Computed values

MoReS4 [Cm], -0.5% biaxial strain in the (100) plane
functional: PBE+D3(BJ)
cell volume per atom: 17 Å³ per atom

Pd [Fm-3m]
functional: PBE
N(E) within ~0.2 eV of E_F: 2.230 states/eV per atom
mean magnitude of the group velocity on the Fermi surface: 2.753 10⁵ m/s
polycrystalline shear modulus in the Voigt-Reuss-Hill approximation: 43.19 GPa
VRH-averaged elastic modulus E: 119.3 GPa
elastic stiffness c11: 200.1 GPa
elastic stiffness c12: 151.6 GPa
experiment: shear modulus = 43 GPa (polycrystal, coarse-grained, fully dense), Young's modulus = 121 GPa (isotropic mean value), C11 = 226.2 GPa (280 K), C12 = 176 GPa (cubic, single crystal, 298 K, adiabatic)